DFT results

r2SCAN0 gives Te incorporated on the Cu sublattice (Te_Cu) in chalcopyrite CuBSe₂ (substitution level 1/10) (remark: doubtful) a calculated widest gap near the Fermi level of 1.836 eV. r2SCAN+SOC gives rhombohedral La₅NS₄ (11-20) (space group R-3m) (thickness t = 6.0 Å) a density of states within about 0.2 eV of the Fermi level of 0.512 states/eV per atom. LDA predicts that monoclinic Ca₂GaGeAs (space group P2₁/m) has a formation energy of -0.73 eV/atom. WC gives a (100)-oriented film of TlHBr₂ (thickness ≈ 7 Å, indices referred to the ordered cell, Cl substituted for the outermost Br) a calculated band gap of 2.86 eV.